r²SCAN+rVV10 gives antifluorite disodium selenide a theoretical band gap volume deformation potential of -3.04 eV, a bandgap shift per unit pressure of 111.4 meV per GPa and a theoretical derivative of the smallest direct bandgap with respect to ln V of -3.04 eV. DFT-PBE gives PtSbAs (space group P213) a formation energy per atom of -0.47 eV per atom. r²SCAN+U gives trichromium tetroxide (space group I41/amd) a mass density of 5.02 g/cm3. r²SCAN+U+rVV10 gives WTcCl7 (space group C2/m) an average volume per atom of 24.7 Å³/atom.